{"compound": "AgIn3Ga", "space_group": "Cmce", "method": "r2SCAN", "Ag 4d PDOS at E_F (states/eV/Ag atom)": 0.048, "In 5s PDOS at E_F (states/eV/In atom)": 0.12, "In 5p PDOS at E_F (states/eV/In atom)": 0.31, "Ga 4s PDOS at E_F (states/eV/Ga atom)": 0.097, "Ga 4p PDOS at E_F (states/eV/Ga atom)": 0.32}
{"compound": "Ca2Ag2Ge", "space_group": "C2/m", "method": "r2SCAN", "Ca 3d PDOS at E_F (states/eV/Ca atom)": 0.56, "Ag 4d PDOS at E_F (states/eV/Ag atom)": 0.079, "Ge 4s PDOS at E_F (states/eV/Ge atom)": 0.029, "Ge 4p PDOS at E_F (states/eV/Ge atom)": 1.06}
{"compound": "BaIrSi2", "space_group": "C222_1", "method": "r2SCAN", "Ba 5d PDOS at E_F (states/eV/Ba atom)": 0.29, "Ir 5d PDOS at E_F (states/eV/Ir atom)": 0.34, "Si 3p PDOS at E_F (states/eV/Si atom)": 0.33}
{"compound": "YPt5Ge2", "space_group": "Immm", "method": "r2SCAN", "Y 4d PDOS at E_F (states/eV/Y atom)": 0.47, "Pt 5d PDOS at E_F (states/eV/Pt atom)": 0.42, "Ge 4s PDOS at E_F (states/eV/Ge atom)": 0.057, "Ge 4p PDOS at E_F (states/eV/Ge atom)": 0.34}
{"compound": "MoMn2Ni9", "space_group": "P4/mmm", "method": "r2SCAN", "Mo 4d PDOS at E_F (states/eV/Mo atom)": 0.83, "Mn 3d PDOS at E_F (states/eV/Mn atom)": 0.10, "Ni 3d PDOS at E_F (states/eV/Ni atom)": 0.52}
{"compound": "YZr2Al2", "space_group": "P4/mbm", "method": "r2SCAN", "Y 4d PDOS at E_F (states/eV/Y atom)": 0.93, "Zr 4d PDOS at E_F (states/eV/Zr atom)": 1.19, "Al 3p PDOS at E_F (states/eV/Al atom)": 0.21}
{"compound": "Sc8Ag2In", "space_group": "C2/m", "method": "r2SCAN", "Sc 3d PDOS at E_F (states/eV/Sc atom)": 0.82, "Ag 4d PDOS at E_F (states/eV/Ag atom)": 0.048, "In 5s PDOS at E_F (states/eV/In atom)": 0.012, "In 5p PDOS at E_F (states/eV/In atom)": 0.24}
{"compound": "HfNi4Al8", "space_group": "I4/mmm", "method": "r2SCAN", "Hf 5d PDOS at E_F (states/eV/Hf atom)": 1.27, "Ni 3d PDOS at E_F (states/eV/Ni atom)": 0.49, "Al 3p PDOS at E_F (states/eV/Al atom)": 0.20}
{"compound": "LaCoGa2", "space_group": "Cmmm", "method": "r2SCAN", "La 5d PDOS at E_F (states/eV/La atom)": 0.59, "La 4f PDOS at E_F (states/eV/La atom)": 0.074, "Co 3d PDOS at E_F (states/eV/Co atom)": 0.79, "Ga 4s PDOS at E_F (states/eV/Ga atom)": 0.013, "Ga 4p PDOS at E_F (states/eV/Ga atom)": 0.37}
{"compound": "Zr3Mn", "space_group": "Cmcm", "method": "r2SCAN", "Zr 4d PDOS at E_F (states/eV/Zr atom)": 1.06, "Mn 3d PDOS at E_F (states/eV/Mn atom)": 0.54}
{"compound": "La4PdAgAu2", "space_group": "R-3m", "method": "r2SCAN", "La 5d PDOS at E_F (states/eV/La atom)": 1.11, "La 4f PDOS at E_F (states/eV/La atom)": 0.14, "Pd 4d PDOS at E_F (states/eV/Pd atom)": 0.20, "Ag 4d PDOS at E_F (states/eV/Ag atom)": 0.077, "Au 5d PDOS at E_F (states/eV/Au atom)": 0.10}
{"compound": "Sr6PtN", "space_group": "C2/m", "method": "r2SCAN+rVV10", "Sr 4d PDOS at E_F (states/eV/Sr atom)": 0.61, "Pt 5d PDOS at E_F (states/eV/Pt atom)": 0.040, "N 2p PDOS at E_F (states/eV/N atom)": 0.23}
{"compound": "Ca2Mn2Ge2N", "space_group": "C2/m", "method": "r2SCAN", "Ca 3d PDOS at E_F (states/eV/Ca atom)": 0.12, "Mn 3d PDOS at E_F (states/eV/Mn atom)": 0.36, "Ge 4s PDOS at E_F (states/eV/Ge atom)": 0.014, "Ge 4p PDOS at E_F (states/eV/Ge atom)": 0.26, "N 2p PDOS at E_F (states/eV/N atom)": 0.086}
{"compound": "NbIrPd", "space_group": "Cmcm", "method": "r2SCAN", "Nb 4d PDOS at E_F (states/eV/Nb atom)": 0.48, "Ir 5d PDOS at E_F (states/eV/Ir atom)": 0.34, "Pd 4d PDOS at E_F (states/eV/Pd atom)": 0.13}
{"compound": "La6CoZnIn2", "space_group": "R-3", "method": "r2SCAN", "La 5d PDOS at E_F (states/eV/La atom)": 0.66, "La 4f PDOS at E_F (states/eV/La atom)": 0.075, "Co 3d PDOS at E_F (states/eV/Co atom)": 0.43, "Zn 3d PDOS at E_F (states/eV/Zn atom)": 0.011, "In 5s PDOS at E_F (states/eV/In atom)": 0.022, "In 5p PDOS at E_F (states/eV/In atom)": 0.22}
{"compound": "Ga2SnBi2", "space_group": "P4/mbm", "method": "r2SCAN+rVV10", "Ga 4s PDOS at E_F (states/eV/Ga atom)": 0.13, "Ga 4p PDOS at E_F (states/eV/Ga atom)": 0.23, "Sn 5s PDOS at E_F (states/eV/Sn atom)": 0.096, "Sn 5p PDOS at E_F (states/eV/Sn atom)": 0.50, "Bi 6s PDOS at E_F (states/eV/Bi atom)": 0.044, "Bi 6p PDOS at E_F (states/eV/Bi atom)": 0.47}
{"compound": "Ca2La2Co", "space_group": "P4/mmm", "method": "r2SCAN", "Ca 3d PDOS at E_F (states/eV/Ca atom)": 0.49, "La 5d PDOS at E_F (states/eV/La atom)": 1.01, "La 4f PDOS at E_F (states/eV/La atom)": 0.095, "Co 3d PDOS at E_F (states/eV/Co atom)": 0.35}
{"compound": "Ba3Au3P2", "space_group": "Cmcm", "method": "r2SCAN+rVV10", "Ba 5d PDOS at E_F (states/eV/Ba atom)": 0.41, "Au 5d PDOS at E_F (states/eV/Au atom)": 0.035, "P 3p PDOS at E_F (states/eV/P atom)": 0.23}
{"compound": "Zr2NiPdAu2In2", "space_group": "P-4m2", "method": "r2SCAN", "Zr 4d PDOS at E_F (states/eV/Zr atom)": 0.79, "Ni 3d PDOS at E_F (states/eV/Ni atom)": 0.61, "Pd 4d PDOS at E_F (states/eV/Pd atom)": 0.20, "Au 5d PDOS at E_F (states/eV/Au atom)": 0.11, "In 5s PDOS at E_F (states/eV/In atom)": 0.021, "In 5p PDOS at E_F (states/eV/In atom)": 0.29}
{"compound": "Sr6PtSb2", "space_group": "P-62m", "method": "r2SCAN+rVV10", "Sr 4d PDOS at E_F (states/eV/Sr atom)": 0.33, "Pt 5d PDOS at E_F (states/eV/Pt atom)": 0.051, "Sb 5s PDOS at E_F (states/eV/Sb atom)": 0.008, "Sb 5p PDOS at E_F (states/eV/Sb atom)": 0.10}
{"compound": "Sc6C2Bi3", "space_group": "I4/mmm", "method": "r2SCAN", "Sc 3d PDOS at E_F (states/eV/Sc atom)": 0.56, "C 2p PDOS at E_F (states/eV/C atom)": 0.072, "Bi 6s PDOS at E_F (states/eV/Bi atom)": 0.008, "Bi 6p PDOS at E_F (states/eV/Bi atom)": 0.084}
{"compound": "MgCr2Pd9", "space_group": "P4/mmm", "method": "r2SCAN", "Cr 3d PDOS at E_F (states/eV/Cr atom)": 1.44, "Pd 4d PDOS at E_F (states/eV/Pd atom)": 1.08}
{"compound": "La5ZnGa2", "space_group": "I4/mcm", "method": "r2SCAN", "La 5d PDOS at E_F (states/eV/La atom)": 1.03, "La 4f PDOS at E_F (states/eV/La atom)": 0.10, "Zn 3d PDOS at E_F (states/eV/Zn atom)": 0.013, "Ga 4s PDOS at E_F (states/eV/Ga atom)": 0.029, "Ga 4p PDOS at E_F (states/eV/Ga atom)": 0.40}
{"compound": "Y2SnS", "space_group": "R3m", "method": "r2SCAN", "Y 4d PDOS at E_F (states/eV/Y atom)": 0.78, "Sn 5s PDOS at E_F (states/eV/Sn atom)": 0.018, "Sn 5p PDOS at E_F (states/eV/Sn atom)": 0.38, "S 3p PDOS at E_F (states/eV/S atom)": 0.046}
{"compound": "Sc5Au6Al", "space_group": "Immm", "method": "r2SCAN", "Sc 3d PDOS at E_F (states/eV/Sc atom)": 0.76, "Au 5d PDOS at E_F (states/eV/Au atom)": 0.082, "Al 3p PDOS at E_F (states/eV/Al atom)": 0.48}
{"compound": "Ta6Co16Ge7", "space_group": "Fm-3m", "method": "r2SCAN", "Ta 5d PDOS at E_F (states/eV/Ta atom)": 0.54, "Co 3d PDOS at E_F (states/eV/Co atom)": 0.62, "Ge 4s PDOS at E_F (states/eV/Ge atom)": 0.014, "Ge 4p PDOS at E_F (states/eV/Ge atom)": 0.17}
{"compound": "WRhPt6", "space_group": "I4/mmm", "method": "r2SCAN", "W 5d PDOS at E_F (states/eV/W atom)": 0.99, "Rh 4d PDOS at E_F (states/eV/Rh atom)": 1.68, "Pt 5d PDOS at E_F (states/eV/Pt atom)": 0.91}
{"compound": "La2Ni5B4", "space_group": "C2/m", "method": "r2SCAN", "La 5d PDOS at E_F (states/eV/La atom)": 0.44, "La 4f PDOS at E_F (states/eV/La atom)": 0.063, "Ni 3d PDOS at E_F (states/eV/Ni atom)": 0.44, "B 2p PDOS at E_F (states/eV/B atom)": 0.22}
{"compound": "CoNi3Pd4", "space_group": "C2/m", "method": "r2SCAN", "Co 3d PDOS at E_F (states/eV/Co atom)": 1.10, "Ni 3d PDOS at E_F (states/eV/Ni atom)": 1.28, "Pd 4d PDOS at E_F (states/eV/Pd atom)": 0.64}
{"compound": "Ba3ScSb2O9", "space_group": "P-3m1", "method": "r2SCAN", "Ba 5d PDOS at E_F (states/eV/Ba atom)": 0.001, "Sc 3d PDOS at E_F (states/eV/Sc atom)": 0.15, "Sb 5s PDOS at E_F (states/eV/Sb atom)": 0.30, "Sb 5p PDOS at E_F (states/eV/Sb atom)": 0.057, "O 2p PDOS at E_F (states/eV/O atom)": 0.066}
{"compound": "Pd9In2Sn", "space_group": "P4/mmm", "method": "r2SCAN", "Pd 4d PDOS at E_F (states/eV/Pd atom)": 0.65, "In 5s PDOS at E_F (states/eV/In atom)": 0.20, "In 5p PDOS at E_F (states/eV/In atom)": 0.18, "Sn 5s PDOS at E_F (states/eV/Sn atom)": 0.14, "Sn 5p PDOS at E_F (states/eV/Sn atom)": 0.24}
{"compound": "La2Ni2Ge", "space_group": "Immm", "method": "r2SCAN", "La 5d PDOS at E_F (states/eV/La atom)": 0.41, "La 4f PDOS at E_F (states/eV/La atom)": 0.047, "Ni 3d PDOS at E_F (states/eV/Ni atom)": 0.25, "Ge 4s PDOS at E_F (states/eV/Ge atom)": 0.015, "Ge 4p PDOS at E_F (states/eV/Ge atom)": 0.18}